GaIn5As2P4 (space group Pm) | LDA | ΔE_mix vs. Pm In5GaP6 and Pm In5GaAs6 8.293 meV atom⁻¹